Calculated properties

Calculations on neutral Gaᵢ in GaP (cell size N_atoms = 32) with GGA-PBE yield a largest shift of a host atom of 0.111 Å.